BaIr2O5 (space group No. 63) / r2SCAN / mean atomic volume 13 A^3/atom
Tl2MgSnTe4 (space group No. 10) / r2SCAN+rVV10 / mean atomic volume 31 A^3/atom
Cs9Au7Sn2 (space group P-42m) / r2SCAN / mean atomic volume 44 A^3/atom
MgIn2SiN4 (space group No. 31) / r2SCAN / mean atomic volume 13 A^3/atom
InGeSb (space group P3) / r2SCAN+rVV10 / mean atomic volume 30 A^3/atom
MnCo2Sn3 (space group No. 65) / r2SCAN / mean atomic volume 18 A^3/atom
ordered Sn0.5Ge0.5O2 (space group No. 60) / r2SCAN+rVV10 / mean atomic volume 10 A^3/atom
Tc2ZnSi3 (space group P4mm) / r2SCAN / mean atomic volume 13 A^3/atom